When V_N in a TiN(111)/a-HfO2/TiN(111) stack with 5.2 extra O atoms per nm² (1.1 angstrom beneath interface no. 1 within the electrode, bonding partners 6 Ti, 8.6×10¹³ per square centimetre) is calculated with DFT-r2SCAN (remark: one site in one model), the smallest Ti-Ti separation across the vacancy is 2.85 Å.